DFT results

- In₈P₄As₃Sb (Cm, No. 8), neutral V_In (site 6 of 8), vs. pure elements, 32 atoms/cell: BLYP (remark: doubtful: it includes the strain energy of another functional's geometry) E_form 2.44 eV
- HfZrSbAs (P3̄m1, No. 164), neutral Hf_Sb, vs. pure elements, 32 atoms/cell: DFT-r2SCAN E_form 5.04 eV
- Pb₂AuI₇ (P1̄, No. 2), neutral V_Pb, vs. pure elements, 30 atoms/cell: DFT-PBEsol E_form 2.92 eV
- Cd5Hg2ZnS8 (P1), neutral Cd interstitial, 32-atom cell, from the pure elements: PET-MAD-S 1.6 (machine-learned potential) E_form 0.77 eV
- Y₅Rh₂Pd (Fmmm, No. 69), neutral V_Pd, vs. pure elements, 32 atoms/cell: DFT-PBEsol (remark: doubtful: it relaxed to a cell whose proportions differ from the given one's by over 8%) E_form 2.54 eV
- MgLa2Ni4Ge3 (P-4m2), neutral Ni-on-La antisite, 30-atom cell, from the pure elements: DFT-r2SCAN E_form 4.11 eV
- SrCaSSe (R3m, No. 160), neutral V_S, vs. pure elements, 28 atoms/cell: DFT-HSE06 E_form 5.06 eV
- LaNi6Cu6 (C2/m), neutral Cu vacancy (site 2 of 3), 26-atom cell, from the pure elements: SevenNet-l3i5 (machine-learned potential) E_form 0.96 eV